r2SCAN gives L10 PtZn (P4/mmm, no. 123) a minimum Pt–Zn interatomic distance of 2.64 angstrom.

r2SCAN gives TbAu₂Si₂ (I4/mmm, no. 139) a smallest silicon–silicon separation d_min of 2.29 angstrom, a minimum Au–Si interatomic distance of 2.54 angstrom and a minimum Tb–Si interatomic distance of 3.22 angstrom.